First-principles data

Compound, Symmetry, System, Functional, Result
paratellurite (TeO2), -, Rh_Te center, r²SCAN, Bader charge on Rh for defect charge state q = +4 1.91 e; Bader charge on Rh for defect charge state q = +3 1.79 e; Bader charge on Rh for defect charge state q = +1 1.73 e; Bader charge on Rh for defect charge state q = -1 1.37 e; Bader charge on Rh for defect charge state q = -2 1.03 e; Bader charge on Rh for defect charge state q = -3 0.69 e
ferroelectric LiNbO3, -, Rh_Li center, r²SCAN, Bader charge on Rh for defect charge state q = +5 1.99 e; Bader charge on Rh for defect charge state q = +4 1.85 e; Bader charge on Rh for defect charge state q = +3 1.66 e; Bader charge on Rh for defect charge state q = +2 1.39 e; Bader charge on Rh for defect charge state q = 0 0.86 e; Bader charge on Rh for defect charge state q = -2 0.18 e
monoclinic As2Se3, -, "Rh_As center, site 4e (3 × Se, mean bond length 2.42 Å)", r²SCAN+rVV10, Bader charge on Rh for defect charge state q = 0 0.32 e; Bader charge on Rh for defect charge state q = -1 0.28 e; Bader charge on Rh for defect charge state q = -3 0.09 e; Bader charge on Rh for defect charge state q = -4 0.04 e
1T-HfS2, "P-3m1, no. 164", Rh_Hf center, r²SCAN+rVV10, Bader charge on Rh for defect charge state q = -1 0.63 e
Pb2ZrTiO6, R3m, Rh on Ti's site, r²SCAN, Bader charge on Rh for defect charge state q = +2 1.98 e; Bader charge on Rh for defect charge state q = +1 1.88 e; Bader charge on Rh for defect charge state q = 0 1.69 e; Bader charge on Rh for defect charge state q = -1 1.43 e; Bader charge on Rh for defect charge state q = -3 0.66 e